DFT results

1. rhombohedral Al7Sb5As2 (R3m), external pressure of 3 GPa: HSE06 lattice constant a 4.199 angstrom, c-axis length 72.15 angstrom, mass per unit volume 4.283 g cm⁻³, mean nearest-neighbour distance 2.546 angstrom, shortest Sb–neighbor distance in the first coordination shell 2.598 angstrom, longest Sb bond length in the first coordination shell 2.627 angstrom
2. CuAlS2 (R3m): r²SCAN lattice constant a 3.765 angstrom, c-axis length 18.07 angstrom, mass per unit volume 3.474 g cm⁻³, mean nearest-neighbour distance 2.227 angstrom [observed: CuAlS2 (chalcopyrite, I-42d): density 3.47 g/cm³]